Computed values

Formula & Symmetry & Case & Theory & Remark & Result \\
\hline
In-Zn-O in the amorphous phase (In:Zn at. ratio 5:1) & - & In atom (bonded to 6 O at 2.08 to 2.33 Å), defect-free, quenched sample 1 & DFT (r2SCAN) & such values missed their lab check, which had only other elements; a learned potential made the glass & quadrupole coupling C_Q of ¹¹⁵In 174 MHz; field-gradient asymmetry η 0.39 \\
PH3 on unpassivated Cu2O(111) & - & coverage 0.81 per nm², intact & HSE06-D3//r2SCAN+rVV10 & not checked against measurements; distant slab atoms move, so it may depend on the cell's size; the surface is metastable, as it has a lower form & adsorption energy (negative if bound) -1.74 eV \\
SiH3 on a (2×2)-O overlayer at hcp hollows on Ru(0001), θ_O = 1/4 ML & - & coverage 0.99 per nm², reacted: split into SiH2 (on O and Ru) and H (on Ru), 1 Si-H bond opened & rev-vdW-DF2 & not checked against measurements; other products may be lower & reactive adsorption energy from the gas (negative if exothermic) -3.92 eV \\
a-C:H (36 at.% H, C96H54) & - & one Xe atom, at one cell's lowest site, centred 2.33 Å from the nearest atom of the undisturbed glass, closest contact Xe to H 2.45 Å & r2SCAN+rVV10 & not checked against measurements; the glass is a bond-switching model & solution energy (from the free gas, negative if bound) 1.17 eV; zero-point correction to the solution energy 0.02 eV \\
aqueous complexation reaction [Ga(H2O)6]³⁺ + C7H5O2⁻ = [Ga(C7H5O2)(H2O)5]²⁺ + H2O & - & ligand, in any protonation state: benzoate & PBE0-D3(BJ)/SMD//B3LYP-D4 with 12 explicit outer waters & the same calculation in ωB97M-V/SMD missed its lab check; the method's mean absolute error on like measurements is 2.2 log units & log10 of the binding constant at 25 °C 7.4 \\
free-standing HfO2 slab (parent phase: monoclinic P21/c, orientation: (001), cation layers: 6) & - & 2×1 cell, bare, doped with 1 Al for Hf and 1 interstitial H per 53 Å² cell, dopants in the second cation layer & r2SCAN+rVV10 & not checked against measurements & solution energy (taking up corundum and H2O and giving off monoclinic HfO2) 0.521 eV per Al; change on doping in the vacuum-level step (face near the dopants minus far face) -0.26 eV \\
Si28B24N54C8H10 model of amorphous SiBCN with 8 at.% hydrogen & - & reaction Si-C + NH3 → Si-NH2 + H-C of one molecule with one Si-C bond, at the bond with the lowest transition state found & r2SCAN on r2SCAN+rVV10 geometries & barely checked against measurements; the glass is a bond-switching model; this glass's gap and easiest reactions may be those of defects; probably about 0.2 eV too low, to judge by coupled cluster on molecules; the attacked bond doesn't fully break & activation barrier (from the molecule's lowest state beside the bond) 1.41 eV \\
an O vacancy with added 2 H near the interface of amorphous Al2O3 on amorphous In3GaZn2O8 & - & 2.6 Å into the amorphous In3GaZn2O8 from interface 1 & DFT (r2SCAN) & one site in one model; the defect moves or rebonds away from this site; a lower structure may be missing; the passivant doesn't stay bonded at the defect; an unsure charge correction; not checked against measurements & binding energy (positive if bound) relative to 2 free H atoms (Fermi level at the VBM of amorphous In3GaZn2O8) 7.79 eV; binding energy (positive if bound) relative to 2 free H atoms (Fermi level at mid-gap of amorphous In3GaZn2O8) 6.61 eV \\
Ir & Fm-3m & H_i defect, under 1 bar of H2, if no compound forms & r2SCAN+rVV10 on rescaled r2SCAN geometries & - & log10 of the solubility in H atoms per host atom (100 °C) -15.9; log10 of the solubility in H atoms per host atom (400 °C) -10.0; log10 of the solubility in H atoms per host atom (800 °C) -7.2 \\
amorphous indium gallium zinc oxide (In:Ga:Zn = 2:1:3 in atomic ratio) with interstitial hydrogen & - & 162-atom sample no. 5 & DD-PBE0 + transition-state theory with r2SCAN prefactors & a learned potential made the glass; the activation energy is too high, to judge by measurements & log10 of the defect's diffusivity in cm²/s (charge +1, at 100 °C) -21.4; log10 of the defect's diffusivity in cm²/s (charge +1, at 200 °C) -17.1; log10 of the defect's diffusivity in cm²/s (charge +1, at 300 °C) -14.3; log10 of the defect's diffusivity in cm²/s (charge +1, at 400 °C) -12.3 \\
gaseous TaF4(OH)⁻ & - & doublet, anion of: tetrafluoro(hydroxo)tantalum & ωB97X-D3(BJ) & - & largest F-Ta-O angle 118 degrees \\
polar o-ZrO2 co-doped on the cation sublattice with Sc (6.25%) and Ta (6.25%) & - & stress-free, one quasi-random Zr28Sc2Ta2O64 cell, single domain, axis 1 the long one and 3 along the polarization as counted from fluorite & DFT (LDA) & not checked against measurements & elastic constant C11 399 GPa; elastic constant C22 392 GPa; elastic constant C33 373 GPa; elastic constant C23 132 GPa; elastic constant C13 126 GPa; elastic constant C12 163 GPa \\
the reaction Ti(NH2)F2* + H* → Ti(NH2)F* + HF* on N/Ti-terminated TiN(100) & - & - & optB88-vdW//rev-vdW-DF2 & the same calculation in rev-vdW-DF2 missed its lab check; freeing the products takes more than this barrier; a reactant or product has no intact minimum & activation barrier from the separately adsorbed reactants 1.72 eV \\
the reaction O2* → 2 O* on Si-terminated TaSi2(10-12) & - & - & optB88-vdW//rev-vdW-DF2 & the same calculation in rev-vdW-DF2 missed its lab check; it probably has a faster way to split; no saddle, as the path falls straight to the products; a reactant or product has no intact minimum & energy of the proposed path's top relative to the gas-phase reactant -2.98 eV \\
initially bare amorphous InGaZnO4, after adsorbing 7.7 HCl per nm² & - & 1.16 nm² cell & r2SCAN+rVV10 & a rebuilt layer, which a real surface needn't reach; one patch of a glass that a learned potential made & mean Bader charge before the modification (surface Ga bonded to 1 Cl of the added atoms) 1.91 e; mean Bader charge after the modification (surface Ga bonded to 1 Cl of the added atoms) 1.97 e; mean length of the intact back bonds to O before the modification (surface Ga bonded to 1 Cl of the added atoms) 1.858 Å; mean length of the intact back bonds to O after the modification (surface Ga bonded to 1 Cl of the added atoms) 1.885 Å \\
p(2×1)-O/Mo(110) (0.5 ML, threefold hollow) & - & C atom (in C9H17N2Zr; bonded to 3 H and N; one of 4 alike) of reacted ZrCp(NMe2)3 (split into C9H17N2Zr (on Mo and O) and C2H6N (on Mo)), coverage 0.89 per nm² & RPBE ΔSCF on r2SCAN+rVV10 geometries & its lab check passed, but had no case like this; other products may be lower & core-level C 1s binding energy (from the Fermi level, calibrated to one measured line) 285.20 eV \\
Si(100)-(2×1), with one Cl on each dimer atom & - & surface Cl atom (bonded to Si; level with the surface's top heavy atom; one of 8 alike) & r2SCAN+rVV10 & - & bond length Cl-Si 2.06 Å \\
InF3(01-12) & - & reaction In* + F* + SiH4(g) → InH* + SiH3F(g) at a top In atom (originally bonded to 6 F), 1.17 nm² cell & HSE06-D3(BJ)//r2SCAN+rVV10 & not checked against measurements; a state may be metastable & reaction energy of the ligand's uptake 0.09 eV \\
bare W(110) & - & MoO2Cl2 adsorbed on a full inhibitor layer of aniline (bound by aniline → C6H6N* + ½ H2; 2.0 per nm²), 1.48 nm² cell, gas at 10 Pa & transition-state theory on r2SCAN+rVV10 & not checked against measurements; with estimated vibrations & log10 of the equilibrium fractional coverage by the intact molecule, ignoring reactions (400 °C) 0.0 \\
alpha-quartz SiO2 & - & Ag_Si defect, charge 0, spin 1/2, about C2 symmetry, nucleus: Ag with 4 O at 1.89 to 2.05 Å, part of the defect, 2.05 Å from the atom with the most spin & PBEsol on HSE06 geometries & transition-metal guests' couplings missed their lab check; HSE06, which gave the structure, may spread the hole too far; the orbital term is left out, and may be large & axial ¹⁰⁷Ag hyperfine coupling b (A∥ = a + 2b) 17.2 MHz \\
single BN sheet on a polar monolayer Al2Se3 substrate of the α-In2Se3 structure type & - & √7×√7 on √3×√3 cells, rotated by 11°, the polar layer strained to fit, the polar layer's dipole towards BN, which lies on its fourfold side & optB86b-vdW & not checked against measurements & valence band maximum relative to the vacuum above -4.897 eV; conduction band minimum relative to the vacuum above -3.258 eV \\
single Zn atom on free-standing ML 1H-WS2 with an in-plane S divacancy, both vacancies in the top face at adjacent sites & - & - & HSE06+rVV10 on r2SCAN+rVV10 geometries & the same calculation in r2SCAN+rVV10 missed its lab check & binding energy (at its deepest site, against the free atom, positive if bound) 0.83 eV; energy relative to the free atom (at the transition state for passing through) 3.29 eV; energy relative to an adatom on the pristine sheet (at its deepest site) -0.63 eV; energy relative to an adatom on the pristine sheet (at the transition state for passing through) 3.48 eV \\
amorphous Si3N4 with 4.3 NH2 and 4.3 NH per nm² & - & surface Si atom (bonded to 3 N, and to O of the adsorbate; 2.3 Å below the adsorbate-free surface's top heavy atom) beside reacted O2 (split into O (on N) and O (on Si)), coverage 0.86 per nm² & PBEsol ΔSCF on r2SCAN+rVV10 geometries & its lab check passed, but had no case like this; one small patch, and a learned potential made the glass; the surface is metastable, as it has a lower form; other products may be lower & core-level Si 2p3/2 binding energy (from the vacuum level of the adsorbate-free surface, calibrated to one measured line) 105.00 eV; core-level Si 2p3/2 binding-energy shift (relative to the substrate's own line) -0.11 eV \\
cubic In2O3 (Ia-3) doped with 1.9×10²¹ cm⁻³ Mo (6.25% of the In sites) & - & periodic array of neutral dopants, site beside 6 O, at the undoped r2SCAN lattice, site symmetry -3, no spin-orbit coupling & DFT (r2SCAN) & not checked against measurements; another form is close in energy, and other methods may prefer it; dopant states pin the Fermi level, so the carrier count is an estimate & magnetic moment per dopant 2.81 μB; magnetic moment on Mo 2.35 μB; magnetic moment on Mo's neighbors 0.03 μB \\